Computed values

1. Ni5SnAs2 (Immm), (001) face, 5.6 Å film: PET-OMat-S (machine-learned potential) surface energy 1.1 J/m²
2. CdSiN2 (I-42d), (110) face, 10.1 Å film: hybrid DFT (HSE06) surface energy 1.9 J/m²
3. TaCo2B4 (Immm), (001) face, 6.2 Å film: DFT (r2SCAN) surface energy 2.8 J/m²
4. AuAg2S2 (I4/mmm), (101) surface, 7.2 Å film: vdW-DF-C09 (remark: doubtful: it includes the strain energy of another functional's geometry) surface energy 0.6 J/m²
5. Ni3InAl2 (P4/mmm), (110) surface, 8.3 Å film: r²SCAN+rVV10 (remark: doubtful: it includes the strain energy of another functional's geometry) surface energy 1.7 J/m²
6. In3Se (R-3m), (11-20) face, 9.8 Å film: rev-vdW-DF2 (remark: doubtful: it includes the strain energy of another functional's geometry) surface energy 0.5 J/m²
7. ordered Mg0.5Zn0.5Se0.75Te0.25 (Cm), (010) face, 6.3 Å film: MACE-MPA-0 (machine-learned potential) surface energy 0.3 J/m²
8. Nb5Mo4Al (P4/mmm), (101) surface, 9.5 Å film: hybrid DFT (HSE06) (remark: doubtful: it includes the strain energy of another functional's geometry) surface energy 3.1 J/m²
9. Zr4CN (I41md), (110) face, 8.1 Å film: PET-OMat-S (machine-learned potential) surface energy 1.9 J/m²
10. Pb4SnSSe4 (R3m), (11-20) face, 8.5 Å film: PET-MAD-S 1.6 (machine-learned potential) surface energy 0.2 J/m²
11. Ag6Al (R-3), (11-20) face, 3.8 Å film: DFT (LDA) surface energy 1.6 J/m²
12. K2IrBr6 (Fm-3m), (111) surface, 11.7 Å film: r²SCAN+SOC (remark: doubtful: it includes the strain energy of another functional's geometry) surface energy 0.1 J/m²
13. clinopyroxene CaZnGe2O6 (C2/c), (001) surface, 7.9 Å film: rigid-ion Morse (force field) surface energy 1.3 J/m²
14. VBiO3 (Pnma), (100) face, 11.2 Å film: DFT (r2SCAN) surface energy 1.0 J/m²
15. Nb2MnPd (P4/mmm), (110) face, 4.1 Å film: hybrid DFT (HSE06) (remark: doubtful: it includes the strain energy of another functional's geometry) surface energy 2.3 J/m²
16. MgMnPd6 (I4mm), (100) surface, 3.9 Å film: PET-OMat-S (machine-learned potential) surface energy 1.5 J/m²
17. YScZnIn (F-43m), (110) face, 10.0 Å film: DFT (r2SCAN) surface energy 1.1 J/m²
18. Ba2NiP (R3m), (11-20) surface, 4.1 Å film: hybrid DFT (HSE06) (remark: doubtful: it includes the strain energy of another functional's geometry) surface energy 0.4 J/m²
19. cesium strontium bromide (R3c), (11-20) face, 8.4 Å film: hybrid DFT (HSE06) (remark: doubtful: it includes the strain energy of another functional's geometry) surface energy 0.2 J/m²
20. V6Mo2Mn (C2/m), (010) face, 8.5 Å film: WC (remark: doubtful: it includes the strain energy of another functional's geometry) surface energy 3.0 J/m²
21. Sc4GaN5 (Immm), (010) surface, 8.9 Å film: optPBE-vdW (remark: doubtful: it includes the strain energy of another functional's geometry) surface energy 1.2 J/m²
22. Na2TlAs (P21/m), (010) face, 9.1 Å film: DFT (r2SCAN) surface energy 0.4 J/m²
23. ordered K0.8Na0.2At (R-3m), (11-20) face, 10.0 Å film: DFT (r2SCAN) surface energy 0.2 J/m²
24. CdGaAsS (R3m), (11-20) face, 16.2 Å film: MS-B86bl (remark: doubtful: it includes the strain energy of another functional's geometry) surface energy 0.4 J/m²
25. TaAl (I41/amd), (100) surface, 9.8 Å film: HSE03 (remark: doubtful: it includes the strain energy of another functional's geometry) surface energy 2.3 J/m²
26. Au2CuIn (I4/mmm), (100) face, 8.3 Å film: DFT (PBEsol) surface energy 1.0 J/m²
27. CaYCu2Ga4 (Amm2), (110) face, 5.3 Å film: DFT (r2SCAN) surface energy 1.3 J/m²
28. tetragonal cesium perrhenate (I41/amd), (001) face, 11.0 Å film: PET-OMat-S (machine-learned potential) surface energy 0.1 J/m²
29. CoPt (P-3m1), (10-10) face, 6.9 Å film: DFT (PBEsol) (remark: doubtful: the cells may differ in a second way, such as a distortion that only some of them made, so their differences needn't come from the stated change) surface energy 2.1 J/m²
30. VPd (P4/nmm), (100) surface, 13.8 Å film: hybrid DFT (HSE06) (remark: doubtful: it includes the strain energy of another functional's geometry) surface energy 2.0 J/m²
31. RaPo3 (P4/mbm), (100) face, 4.1 Å film: BEEF-vdW (remark: doubtful: it includes the strain energy of another functional's geometry) surface energy 0.3 J/m²
32. UNi2 (P63/mmc), (10-10) face, 4.2 Å film: DFT (PBEsol) surface energy 2.2 J/m²